Computed values

At the HISS level, the (001) surface of lacunar spinel V4GeSe8 (t_film = 10.0 Å) (remark: doubtful: this k-mesh is coarse for a metal) shows a WF of 5.83 eV.

According to PBEsol, the (110) surface of vanadium manganese arsenide VMn2As (Fm-3m, cubic) (t_film = 16.0 Å) (remark: doubtful) has an average distance from each atom to its closest neighbor of 2.416 Å, a separation of the film's two opposite outermost atomic planes of 14.39 Å and a min. internuclear distance of 2.364 Å.